triclinic Na4Ge2Se5 in #2, (123) slab, terminated by 0.5 Se (out of Na4Se5) over Ge, Na4Se4.5 (out of Na4Se5) and Ge
functional: r2SCAN+rVV10
specific surface energy: 0.5 J/m2